Relaxed structures from a DFT study of P on B's site at the As core of the 30° Shockley partial in BAs (F-43m)

They can include metastable forms and reference structures, such as a clean host or a free molecule. Learned potentials proposed many of the starting structures, and made any amorphous part.

The defect in the dipole's cell (As288B287P, charge -2), relaxed in r2SCAN:
576
Lattice="18.0959 -16.6167 0.8433 17.1672 16.6167 -0.6945 0 0 13.5337" pbc="T T T"
As 10.56 7.949 -0.266
B 12.532 8.637 -0.168
B 24.263 8.665 -0.218
B 14.583 3.105 -0.064
As 14.532 5.177 -0.117
As 20.404 5.186 -0.094
B 16.487 5.868 -0.093
B 22.341 5.889 -0.14
As 16.467 7.939 -0.103
As 22.324 7.954 -0.148
B 18.42 8.629 -0.097
As 12.545 10.719 -0.145
As 18.423 10.698 -0.07
B 14.519 11.399 -0.08
B 20.371 11.389 -0.088
As 18.516 2.417 -0.025
B 20.449 3.116 -0.05
As 14.562 13.473 -0.008
As 20.378 13.456 -0.016
B 16.532 14.167 0.022
As 10.852 -0.379 0.097
B 12.772 0.331 0.057
B 10.939 -2.45 0.215
B 22.657 -2.408 0.221
As 9.025 -3.174 0.323
As 24.712 -5.86 0.38
B 9.043 -5.229 0.365
As 26.685 -3.02 0.423
As 7.093 -5.899 0.491
B 26.682 -5.134 0.472
B 5.124 -2.451 0.68
B 28.703 -2.375 0.778
B 3.224 0.363 0.902
As 34.744 -0.356 0.996
B 32.835 0.352 1.031
As 3.531 2.426 1.041
As 5.021 -0.423 1.098
B 5.556 3.092 1.139
As 28.847 -0.295 1.16
As 5.598 5.178 1.18
B 29.112 3.187 1.298
As 29.14 5.236 1.321
B 7.59 5.842 1.323
B 25.254 5.926 1.439
As 25.242 7.978 1.442
B 9.569 8.657 1.391
As 9.649 2.36 1.498
As 27.179 2.526 1.486
As 11.569 5.167 1.495
As 23.325 5.204 1.538
As 13.518 7.943 1.541
As 21.439 2.425 1.642
B 11.609 3.088 1.56
B 23.362 3.135 1.58
As 17.475 5.177 1.608
B 13.533 5.865 1.556
B 19.42 5.87 1.598
As 19.399 7.938 1.589
B 15.482 8.63 1.585
B 21.345 8.631 1.558
As 15.491 10.705 1.614
As 21.343 10.694 1.581
B 17.45 11.395 1.634
B 21.537 0.352 1.725
As 15.58 2.412 1.653
B 17.524 3.106 1.654
As 17.478 13.468 1.706
B 19.425 14.17 1.701
As 7.952 -0.48 1.759
As 13.747 -0.356 1.773
As 19.607 -0.348 1.754
As 25.397 -0.293 1.751
B 9.819 0.305 1.763
B 15.68 0.341 1.751
As 15.784 -14.174 1.862
B 17.743 -13.476 1.859
As 17.797 -11.405 1.913
B 19.762 -10.717 1.935
B 15.869 -7.944 1.942
As 15.854 -5.876 1.924
B 17.801 -5.185 1.917
As 11.905 -3.128 1.915
As 17.757 -3.114 1.863
B 13.837 -2.428 1.862
B 19.701 -2.421 1.864
B 13.915 -10.696 1.958
As 13.922 -8.633 1.969
As 19.782 -8.642 1.953
B 21.747 -7.957 1.997
As 21.741 -5.877 1.974
B 11.946 -5.196 1.966
B 23.702 -5.177 2.036
As 23.669 -3.095 1.963
B 8.038 -2.498 2.035
B 25.619 -2.358 2.021
As 25.698 -8.671 2.142
B 10.023 -7.956 2.057
As 10.008 -5.897 2.05
As 27.677 -5.859 2.21
B 6.12 -5.239 2.218
B 27.163 0.573 2.174
As 6.123 -3.189 2.269
B 29.661 -5.195 2.379
As 29.699 -3.114 2.456
B 31.7 -2.441 2.536
As 2.293 -0.352 2.563
B 6.276 0.313 2.608
B 0.394 0.35 2.598
As 31.888 -0.355 2.71
B 30.016 0.349 2.783
As 6.535 2.379 2.835
As 30.076 2.452 2.93
B 28.169 5.933 3.028
B 8.573 3.021 3.1
B 26.208 3.294 3.136
As 8.579 5.128 3.062
As 26.208 5.299 3.127
As 10.554 7.947 3.119
B 10.556 5.849 3.151
B 22.346 5.882 3.243
As 22.325 7.945 3.235
B 12.527 8.636 3.218
B 24.27 8.638 3.168
As 12.54 10.721 3.243
As 12.623 2.397 3.294
As 24.327 2.463 3.275
B 14.576 3.101 3.32
B 20.454 3.111 3.332
As 14.529 5.174 3.267
As 20.407 5.181 3.288
B 16.484 5.866 3.29
As 16.466 7.938 3.28
B 18.421 8.629 3.285
As 18.427 10.701 3.312
B 14.514 11.399 3.309
B 20.379 11.394 3.293
B 12.736 0.326 3.447
B 18.618 0.343 3.436
B 24.362 0.371 3.388
As 18.52 2.415 3.356
As 14.551 13.474 3.386
As 20.407 13.468 3.353
B 16.518 14.168 3.417
As 18.684 -14.178 3.546
B 16.765 -2.423 3.539
As 10.793 -0.378 3.49
As 16.683 -0.35 3.451
As 22.481 -0.336 3.454
B 14.843 -13.465 3.581
B 20.668 -13.477 3.577
As 14.88 -11.396 3.629
As 20.73 -11.407 3.633
B 16.831 -10.708 3.614
As 16.845 -8.638 3.63
B 18.8 -7.949 3.638
As 18.789 -5.878 3.619
B 14.871 -5.186 3.611
B 20.743 -5.189 3.644
As 14.826 -3.117 3.558
As 20.7 -3.115 3.582
B 10.914 -2.447 3.604
B 22.644 -2.408 3.607
B 22.711 -10.728 3.7
As 11.003 -8.635 3.729
As 22.735 -8.646 3.709
B 12.947 -7.943 3.669
As 12.93 -5.881 3.65
As 8.993 -3.152 3.738
B 24.71 -7.959 3.8
As 24.714 -5.86 3.763
B 9.032 -5.218 3.763
As 26.699 -3.033 3.8
As 7.094 -5.922 3.878
B 26.688 -5.14 3.853
B 5.191 -2.464 4.014
B 27.222 0.569 3.998
B 28.729 -2.392 4.141
As 5.289 -0.378 4.23
B 3.364 0.341 4.232
As 34.704 -0.355 4.419
As 28.975 -0.317 4.422
As 3.547 2.426 4.413
B 32.794 0.352 4.457
B 5.55 3.112 4.501
B 29.131 3.196 4.645
As 5.596 5.186 4.561
As 27.21 2.519 4.716
As 29.146 5.24 4.689
B 7.585 5.848 4.708
As 25.243 7.969 4.847
B 9.566 8.659 4.777
As 9.624 2.343 4.876
B 11.595 3.077 4.941
As 11.563 5.159 4.878
As 23.323 5.202 4.93
B 13.529 5.861 4.939
B 25.253 5.922 4.852
As 13.517 7.939 4.923
B 21.344 8.627 4.94
As 25.522 -0.278 5.011
As 15.584 2.411 5.031
As 21.435 2.424 5.033
B 17.526 3.105 5.034
B 23.357 3.135 4.971
As 17.475 5.176 4.989
B 19.421 5.869 4.979
As 19.399 7.936 4.97
B 15.483 8.628 4.967
As 15.494 10.703 4.995
As 21.343 10.69 4.963
B 17.457 11.393 5.015
As 13.761 -0.359 5.141
B 15.691 0.339 5.122
B 21.52 0.351 5.13
As 17.495 13.467 5.081
B 19.453 14.164 5.074
As 17.758 -3.116 5.244
B 13.84 -2.431 5.24
B 19.7 -2.422 5.248
As 19.6 -0.349 5.151
B 9.785 0.29 5.176
As 15.774 -14.173 5.258
B 17.736 -13.473 5.252
As 17.793 -11.402 5.302
B 13.919 -10.693 5.335
B 19.759 -10.712 5.323
As 13.924 -8.633 5.348
As 19.781 -8.638 5.339
B 15.871 -7.944 5.323
As 15.855 -5.877 5.304
B 11.95 -5.203 5.346
B 17.802 -5.187 5.299
As 11.909 -3.135 5.29
As 23.681 -3.083 5.342
B 10.028 -7.971 5.438
B 21.748 -7.951 5.383
As 10.017 -5.92 5.426
As 21.744 -5.871 5.358
B 23.709 -5.169 5.417
B 25.643 -2.344 5.385
As 25.696 -8.668 5.527
B 8.046 -2.531 5.494
As 27.673 -5.856 5.597
B 6.118 -5.247 5.6
As 6.124 -3.197 5.652
B 29.653 -5.189 5.769
As 29.684 -3.103 5.852
B 31.676 -2.433 5.929
As 8.064 -0.542 5.915
As 2.384 -0.358 5.905
B 0.47 0.348 5.947
B 6.245 0.323 5.903
As 31.78 -0.341 6.128
B 29.837 0.385 6.208
As 6.531 2.379 6.191
As 30.024 2.468 6.321
As 8.578 5.126 6.446
B 28.179 5.907 6.408
B 8.573 3.019 6.48
B 26.268 3.121 6.51
As 26.244 5.205 6.505
B 10.555 5.847 6.534
As 10.555 7.944 6.501
B 24.264 8.644 6.55
As 14.532 5.175 6.649
B 22.34 5.882 6.627
As 22.323 7.944 6.618
B 12.529 8.634 6.599
As 12.543 10.718 6.622
B 24.511 0.383 6.738
As 12.635 2.395 6.672
As 18.518 2.415 6.738
As 24.348 2.444 6.652
B 14.584 3.103 6.7
B 20.45 3.114 6.715
As 20.404 5.182 6.671
B 16.487 5.867 6.673
As 16.468 7.939 6.663
B 18.422 8.628 6.668
As 18.427 10.699 6.695
B 14.519 11.398 6.687
B 20.379 11.387 6.676
As 20.407 13.459 6.738
As 16.69 -0.352 6.827
As 22.561 -0.336 6.815
B 12.8 0.325 6.824
B 18.611 0.342 6.817
As 14.562 13.473 6.758
B 16.534 14.167 6.787
As 18.704 -14.178 6.923
As 14.836 -3.122 6.935
B 16.77 -2.425 6.918
As 10.885 -0.384 6.864
B 14.818 -13.469 6.97
B 20.681 -13.482 6.954
As 14.87 -11.397 7.015
As 20.736 -11.41 7.014
B 16.825 -10.708 7
As 16.843 -8.637 7.015
B 12.948 -7.954 7.05
B 18.799 -7.948 7.024
As 12.934 -5.891 7.03
As 18.789 -5.875 7.003
B 14.874 -5.191 6.992
B 20.746 -5.186 7.028
As 20.705 -3.11 6.965
B 10.939 -2.466 6.989
B 22.657 -2.408 6.988
B 22.713 -10.728 7.082
As 11.006 -8.658 7.109
As 22.735 -8.646 7.094
As 24.711 -5.858 7.149
B 9.058 -5.286 7.149
As 9.039 -3.255 7.117
B 24.709 -7.957 7.185
B 26.681 -5.132 7.24
As 26.683 -3.019 7.19
As 7.098 -5.93 7.258
B 5.187 -2.472 7.383
B 28.7 -2.374 7.547
As 5.252 -0.376 7.543
B 3.35 0.339 7.623
As 34.749 -0.355 7.761
B 32.837 0.353 7.799
As 3.55 2.424 7.797
As 28.841 -0.294 7.93
B 5.559 3.1 7.878
As 5.6 5.177 7.942
B 29.11 3.188 8.065
As 29.139 5.237 8.087
B 7.587 5.845 8.092
B 25.254 5.919 8.208
As 25.245 7.967 8.212
B 9.568 8.658 8.158
As 9.655 2.347 8.254
As 27.177 2.526 8.255
B 11.617 3.082 8.32
B 23.361 3.133 8.348
As 11.57 5.163 8.258
As 23.324 5.2 8.306
B 13.535 5.865 8.321
As 13.519 7.943 8.306
B 21.346 8.625 8.324
As 21.345 10.686 8.347
As 15.593 2.413 8.413
As 21.438 2.424 8.409
B 17.531 3.108 8.417
As 17.478 5.178 8.373
B 19.422 5.869 8.364
As 19.4 7.936 8.355
B 15.484 8.631 8.351
As 15.493 10.706 8.379
B 17.455 11.394 8.398
As 13.814 -0.36 8.514
As 19.607 -0.348 8.519
As 25.394 -0.293 8.52
B 9.926 0.299 8.549
B 15.723 0.34 8.502
B 21.536 0.351 8.491
As 17.491 13.468 8.464
B 19.448 14.161 8.457
As 15.785 -14.173 8.631
B 17.745 -13.475 8.628
As 17.759 -3.114 8.628
B 13.865 -2.434 8.618
B 19.702 -2.421 8.63
As 17.797 -11.404 8.683
B 13.915 -10.696 8.725
B 19.762 -10.717 8.705
As 13.922 -8.634 8.736
As 19.781 -8.642 8.723
B 15.869 -7.944 8.709
As 15.855 -5.876 8.689
As 21.74 -5.877 8.744
B 11.963 -5.216 8.728
B 17.802 -5.185 8.683
As 11.942 -3.148 8.667
As 23.667 -3.095 8.732
B 10.038 -7.995 8.82
B 21.747 -7.957 8.769
As 10.037 -5.958 8.809
B 23.701 -5.176 8.804
B 8.085 -2.623 8.831
B 25.617 -2.357 8.789
As 25.698 -8.67 8.91
As 8.135 -0.596 8.941
B 27.161 0.573 8.944
As 27.677 -5.858 8.976
B 6.123 -5.258 8.977
As 6.134 -3.214 9.016
B 29.661 -5.194 9.146
As 29.7 -3.113 9.222
B 6.285 0.296 9.208
B 31.701 -2.441 9.301
As 2.369 -0.362 9.294
B 0.448 0.345 9.334
As 31.889 -0.354 9.474
B 30.016 0.35 9.55
As 6.558 2.354 9.565
As 30.076 2.455 9.698
As 8.586 5.122 9.825
B 28.171 5.927 9.801
B 8.596 3.011 9.861
B 26.206 3.293 9.906
As 26.208 5.297 9.898
B 10.561 5.848 9.915
As 10.556 7.947 9.884
B 24.27 8.638 9.938
As 24.326 2.463 10.044
As 14.538 5.18 10.031
B 22.347 5.882 10.011
As 16.469 7.94 10.046
As 22.326 7.945 10.003
B 12.53 8.636 9.984
As 12.542 10.722 10.009
As 12.654 2.403 10.052
As 18.522 2.416 10.123
B 14.595 3.109 10.083
B 20.456 3.112 10.099
As 20.408 5.182 10.055
B 16.49 5.87 10.055
B 18.422 8.63 10.051
As 18.427 10.699 10.078
B 14.517 11.399 10.074
B 20.377 11.387 10.058
As 14.558 13.475 10.148
As 20.404 13.453 10.116
As 10.993 -0.38 10.222
As 16.694 -0.35 10.22
As 22.477 -0.336 10.223
B 12.87 0.335 10.181
B 18.624 0.344 10.206
B 24.359 0.371 10.157
B 16.53 14.167 10.175
As 18.7 -14.182 10.308
B 14.843 -13.463 10.348
B 20.685 -13.49 10.341
As 14.837 -3.119 10.325
B 16.772 -2.423 10.306
As 14.879 -11.395 10.398
As 20.737 -11.416 10.399
B 16.831 -10.707 10.382
As 16.844 -8.637 10.399
B 12.95 -7.947 10.438
B 18.799 -7.949 10.407
As 12.937 -5.886 10.42
As 18.787 -5.877 10.388
B 14.876 -5.188 10.38
B 20.742 -5.188 10.413
As 20.697 -3.115 10.351
B 10.975 -2.471 10.351
B 22.642 -2.407 10.376
B 22.718 -10.745 10.467
As 22.738 -8.655 10.48
As 11.008 -8.646 10.503
As 24.713 -5.861 10.531
B 9.073 -5.311 10.516
As 9.082 -3.289 10.471
B 24.71 -7.96 10.568
As 7.101 -5.921 10.647
B 26.687 -5.14 10.62
As 26.699 -3.033 10.567
B 5.181 -2.489 10.73
As 5.268 -0.425 10.85
B 27.222 0.569 10.767
B 28.73 -2.392 10.907
B 3.377 0.327 10.996
As 34.732 -0.357 11.165
As 28.976 -0.317 11.188
B 32.813 0.35 11.208
As 3.562 2.406 11.181
B 5.577 3.049 11.266
As 5.611 5.153 11.33
B 29.131 3.196 11.415
As 8.269 -0.589 11.491
As 27.21 2.519 11.485
As 29.146 5.241 11.462
B 7.594 5.839 11.474
B 9.568 8.657 11.543
As 9.679 2.347 11.634
As 11.578 5.169 11.64
B 25.252 5.925 11.621
As 25.243 7.974 11.619
B 11.627 3.094 11.7
B 23.356 3.136 11.74
As 23.322 5.204 11.699
B 13.539 5.868 11.704
B 19.424 5.874 11.747
As 13.522 7.944 11.689
As 19.403 7.944 11.738
B 15.486 8.631 11.734
B 21.351 8.641 11.708
As 21.351 10.71 11.731
As 25.521 -0.278 11.779
As 15.589 2.415 11.802
As 21.434 2.425 11.802
B 17.53 3.109 11.803
As 17.478 5.18 11.757
As 15.495 10.704 11.762
B 17.456 11.393 11.781
As 17.494 13.466 11.847
B 19.45 14.158 11.84
As 13.786 -0.356 11.92
As 19.596 -0.348 11.925
B 10.007 0.295 11.862
B 15.706 0.342 11.901
B 21.517 0.352 11.901
As 15.78 -14.174 12.02
B 17.743 -13.477 12.015
As 17.756 -3.114 12.016
B 13.854 -2.43 12.01
B 19.698 -2.421 12.019
As 17.796 -11.405 12.066
B 13.919 -10.692 12.105
B 19.762 -10.717 12.087
As 13.924 -8.632 12.12
As 19.782 -8.641 12.105
B 15.87 -7.942 12.093
As 15.854 -5.875 12.076
As 21.744 -5.873 12.125
B 11.957 -5.206 12.117
B 17.801 -5.185 12.069
As 11.928 -3.137 12.062
As 23.681 -3.084 12.109
B 8.121 -2.537 12.126
B 10.032 -7.978 12.217
B 21.749 -7.955 12.15
As 10.027 -5.934 12.207
B 23.708 -5.17 12.185
B 25.643 -2.345 12.152
As 25.698 -8.673 12.292
As 27.674 -5.857 12.363
B 6.127 -5.197 12.368
As 6.145 -3.115 12.407
B 29.655 -5.189 12.535
As 29.687 -3.103 12.617
B 31.682 -2.434 12.692
As 2.379 -0.366 12.671
B 0.467 0.342 12.707
As 31.792 -0.342 12.886
P 6.555 0.075 12.921
B 29.846 0.384 12.97
As 6.601 2.438 13.013
As 30.027 2.466 13.087
As 8.598 5.136 13.208
B 28.177 5.913 13.183
B 8.627 3.028 13.253
B 26.268 3.123 13.277
As 26.243 5.207 13.273
B 10.57 5.856 13.299
As 12.633 2.402 13.442
As 24.349 2.445 13.419
B 24.511 0.384 13.505
As 16.677 -0.35 13.612
As 22.561 -0.336 13.583
B 18.603 0.344 13.595
As 18.705 -14.184 13.688
B 14.821 -13.471 13.735
B 20.684 -13.489 13.719
As 14.827 -3.118 13.714
As 20.705 -3.11 13.732
B 16.764 -2.423 13.693
As 14.871 -11.399 13.782
As 20.738 -11.416 13.778
B 16.827 -10.71 13.765
B 22.718 -10.743 13.845
As 16.843 -8.638 13.782
B 12.946 -7.949 13.823
B 18.8 -7.949 13.789
As 12.93 -5.884 13.806
As 18.789 -5.876 13.77
B 14.871 -5.188 13.765
B 20.746 -5.185 13.794
As 22.738 -8.654 13.857
As 11.003 -8.649 13.889
B 24.71 -7.96 13.949
